{"compound": "SrPtSi3", "space_group": "I4mm", "method": "DFT-r2SCAN", "Pt–Si nearest-neighbor distance [angstrom]": 2.43, "Sr–Si nearest-neighbor distance [angstrom]": 3.22}
{"compound": "84R-silicon carbide", "space_group": "R3m, #160", "method": "DFT-r2SCAN", "Si–C nearest-neighbor distance [angstrom]": 1.88}
{"compound": "Hf3Ti2Cu3", "space_group": "Immm, #71", "method": "DFT-r2SCAN", "Ti–Cu nearest-neighbor distance [angstrom]": 2.67, "Hf–Cu nearest-neighbor distance [angstrom]": 2.77}
{"compound": "HoRuSi", "space_group": "Pnma, #62", "method": "DFT-r2SCAN", "Ru–Si nearest-neighbor distance [angstrom]": 2.43, "Ho–Ru nearest-neighbor distance [angstrom]": 2.91}
{"compound": "GdEr4Al15", "space_group": "R-3m, #166", "method": "DFT-r2SCAN", "shortest Al–Al distance [angstrom]": 2.71, "Er–Al nearest-neighbor distance [angstrom]": 2.95, "Gd–Al nearest-neighbor distance [angstrom]": 3.03}
{"compound": "ScZrSnC", "space_group": "P-3m1, #164", "method": "DFT-r2SCAN", "Sc–C nearest-neighbor distance [angstrom]": 2.29, "Zr–C nearest-neighbor distance [angstrom]": 2.32, "Zr–Sn nearest-neighbor distance [angstrom]": 3.11}
{"compound": "Pu2Ru2CP2", "space_group": "C2/m, #12", "method": "DFT-r2SCAN", "Ru–C nearest-neighbor distance [angstrom]": 1.89, "Ru–P nearest-neighbor distance [angstrom]": 2.32, "Pu–C nearest-neighbor distance [angstrom]": 2.68}
{"compound": "Fr2Mg2Te3", "space_group": "C2/m", "method": "r²SCAN+rVV10", "Mg–Te nearest-neighbor distance [angstrom]": 2.70, "Fr–Te nearest-neighbor distance [angstrom]": 3.76}
{"compound": "Rb2PbHf3O8", "space_group": "R3m, #160", "method": "DFT-r2SCAN", "Hf–O nearest-neighbor distance [angstrom]": 2.02, "Pb–O nearest-neighbor distance [angstrom]": 2.22, "Rb–O nearest-neighbor distance [angstrom]": 2.68}
{"compound": "KTl2Cl4", "space_group": "C2/m, #12", "method": "r²SCAN+rVV10", "Tl–Cl nearest-neighbor distance [angstrom]": 2.60, "K–Cl nearest-neighbor distance [angstrom]": 2.94}
{"compound": "RbYSnCl6", "space_group": "P312", "method": "r²SCAN+rVV10", "Y–Cl nearest-neighbor distance [angstrom]": 2.64, "Sn–Cl nearest-neighbor distance [angstrom]": 2.83, "Rb–Cl nearest-neighbor distance [angstrom]": 3.24}
{"compound": "Ti2ZnAl3", "space_group": "Cmmm", "method": "DFT-r2SCAN", "shortest Al–Al distance [angstrom]": 2.72, "Ti–Al nearest-neighbor distance [angstrom]": 2.73, "Ti–Zn nearest-neighbor distance [angstrom]": 2.77}
{"compound": "CaY2Mg3", "space_group": "P4/mmm", "method": "DFT-r2SCAN", "Y–Mg nearest-neighbor distance [angstrom]": 3.29, "Ca–Mg nearest-neighbor distance [angstrom]": 3.43}
{"compound": "Tl2NbBr6", "space_group": "P21/c", "method": "r²SCAN+rVV10", "Nb–Br nearest-neighbor distance [angstrom]": 2.54, "Tl–Br nearest-neighbor distance [angstrom]": 3.30}
{"compound": "Sr2NiSb2", "space_group": "C2/m, #12", "method": "r²SCAN+rVV10", "Ni–Sb nearest-neighbor distance [angstrom]": 2.46, "Sr–Sb nearest-neighbor distance [angstrom]": 3.34}
{"compound": "CoGa2Br6Cl2", "space_group": "C2/m, #12", "method": "r²SCAN+U+rVV10", "Ga–Cl nearest-neighbor distance [angstrom]": 2.22, "Ga–Br nearest-neighbor distance [angstrom]": 2.28, "Co–Cl nearest-neighbor distance [angstrom]": 2.50}
{"compound": "Nb2CoAl3", "space_group": "P6_3/mmc, #194", "method": "DFT-r2SCAN", "Co–Al nearest-neighbor distance [angstrom]": 2.45, "shortest Nb–Nb distance [angstrom]": 2.82}
{"compound": "Fr2RbTlCl6", "space_group": "Fm-3m, #225", "method": "r²SCAN+rVV10", "Tl–Cl nearest-neighbor distance [angstrom]": 2.58, "Rb–Cl nearest-neighbor distance [angstrom]": 3.03, "Fr–Cl nearest-neighbor distance [angstrom]": 3.98}
{"compound": "BaCuBi", "space_group": "P6_3/mmc, #194", "method": "r²SCAN+rVV10", "Cu–Bi nearest-neighbor distance [angstrom]": 2.71, "Ba–Cu nearest-neighbor distance [angstrom]": 3.61}
{"compound": "CaCo3(CO3)4", "space_group": "P1, #1", "method": "r²SCAN+U", "C–O nearest-neighbor distance [angstrom]": 1.28, "Co–O nearest-neighbor distance [angstrom]": 2.05, "Ca–O nearest-neighbor distance [angstrom]": 2.38}
{"compound": "Ca3Ga9Ge2", "space_group": "Immm", "method": "DFT-r2SCAN", "shortest Ga–Ga distance [angstrom]": 2.50, "Ga–Ge nearest-neighbor distance [angstrom]": 2.62, "Ca–Ge nearest-neighbor distance [angstrom]": 3.18, "Ca–Ga nearest-neighbor distance [angstrom]": 3.19}
{"compound": "K4MgU3N8", "space_group": "R-3m, #166", "method": "DFT-r2SCAN", "U–N nearest-neighbor distance [angstrom]": 2.17, "Mg–N nearest-neighbor distance [angstrom]": 2.38, "K–N nearest-neighbor distance [angstrom]": 2.82}
{"compound": "YZnIn", "space_group": "Imm2", "method": "DFT-r2SCAN", "Zn–In nearest-neighbor distance [angstrom]": 2.71, "Y–Zn nearest-neighbor distance [angstrom]": 3.01}
{"compound": "ScCoAl4", "space_group": "Cmcm", "method": "DFT-r2SCAN", "Co–Al nearest-neighbor distance [angstrom]": 2.28, "shortest Al–Al distance [angstrom]": 2.56, "Sc–Al nearest-neighbor distance [angstrom]": 2.93}
{"compound": "ScPd3In2", "space_group": "P4/mmm", "method": "DFT-r2SCAN", "Sc–Pd nearest-neighbor distance [angstrom]": 2.82, "Pd–In nearest-neighbor distance [angstrom]": 2.84}
{"compound": "Rb2CeTe3", "space_group": "C2/m, #12", "method": "r²SCAN+rVV10", "Ce–Te nearest-neighbor distance [angstrom]": 3.11, "Rb–Te nearest-neighbor distance [angstrom]": 3.47}
{"compound": "SrMg4Ga", "space_group": "Cmcm, #63", "method": "DFT-r2SCAN", "Mg–Ga nearest-neighbor distance [angstrom]": 2.78, "shortest Mg–Mg distance [angstrom]": 2.94, "Sr–Ga nearest-neighbor distance [angstrom]": 3.32}
{"compound": "C16H16N2O5S", "space_group": "P-1", "method": "r²SCAN+rVV10", "H–N nearest-neighbor distance [angstrom]": 1.01, "C–H nearest-neighbor distance [angstrom]": 1.08, "C–O nearest-neighbor distance [angstrom]": 1.22, "shortest C–C distance [angstrom]": 1.38, "O–S nearest-neighbor distance [angstrom]": 1.44}
{"compound": "KSbO3 (potassium metaantimonate)", "space_group": "Fd-3m, #227", "method": "DFT-r2SCAN", "Sb–O nearest-neighbor distance [angstrom]": 1.99, "K–O nearest-neighbor distance [angstrom]": 2.65}
{"compound": "Rb2UPuO6", "space_group": "Fm-3m", "method": "DFT-r2SCAN", "U–O nearest-neighbor distance [angstrom]": 2.09, "Pu–O nearest-neighbor distance [angstrom]": 2.24, "Rb–O nearest-neighbor distance [angstrom]": 3.07}
{"compound": "Eu4N2BrCl", "space_group": "P-6m2, #187", "method": "DFT-r2SCAN", "Eu–N nearest-neighbor distance [angstrom]": 2.54, "Eu–Cl nearest-neighbor distance [angstrom]": 3.06, "Eu–Br nearest-neighbor distance [angstrom]": 3.17}
{"compound": "RbPb2PuBr8", "space_group": "P2/m, #10", "method": "r²SCAN+U", "Pu–Br nearest-neighbor distance [angstrom]": 2.87, "Pb–Br nearest-neighbor distance [angstrom]": 2.96, "Rb–Br nearest-neighbor distance [angstrom]": 3.33}